DFT results

Calculations on an In vacancy with added 2 H near the interface of amorphous HfO2 on amorphous In2O3 (0.8 Å into the amorphous In2O3 from interface 1) with HSE06 hybrid DFT (remark: one site in one model; the glass itself may hold the carrier; includes a wider rearrangement of the stack; involves a charge at which the stack's own anions bond to each other; this method missed its lab check) yield a +4/+3 trap level above the valence band edge of amorphous In2O3 of 0.96 eV, a +3/+1 trap level above the valence band edge of amorphous In2O3 of 1.06 eV and a +3/0 trap level above the valence band edge of amorphous In2O3 of 1.20 eV.